According to LDA, Nb_{Hf} in hafnium aluminum phosphide (Hf4AlP) in I422 (1 of 16 replaced) (remark: doubtful: it includes the strain energy of another functional's geometry) has an energy of substitution of 0.2 eV.

At the r2SCAN level, Sn_{Ge} in yttrium iron germanide (YFeGe) in I4/mmm (1 of 10 replaced) (remark: doubtful: it relaxed to a cell whose proportions differ from the given one's by over 8%) shows an energy of substitution of 0.8 eV.

At the r2SCAN level, Ge_{In} in Au-Cu-In compound AuCu4In in F-43m (1 of 4 replaced) shows an energy of substitution of 1.0 eV.

At the r2SCAN+D3(BJ)-ATM+SOC level, P substituting for Se (next to 2 Hg and 2 Zn) in HgZn2SSe2 in Imm2 (1 in 10) (remark: doubtful: it includes the strain energy of another functional's geometry) shows an energy of substitution of 1.6 eV.

According to r2SCAN, Bi_{Ge} (site 2 of 7) in Ge7 S1 Se3 Te3 in Cm (1 of 28 replaced) has an energy of substitution of 0.6 eV.

At the MACE-MPA-0 (machine-learned potential) level, Ge_{Sb} (6-fold site) in calcium vanadium antimonide (CaV3Sb4) in Fmmm (1 of 16 replaced) shows an energy of substitution of 0.1 eV.

At the r2SCAN level, W substituting for Zn in spinel ZnGa2O4 in Fd-3m (1 in 4) shows an energy of substitution of 6.1 eV.

According to r2SCAN+SOC, Pd_{Pt} in Nb-Mo-Pt compound NbMo5Pt2 in P-4m2 (1 of 8 replaced) has an energy of substitution of 0.9 eV.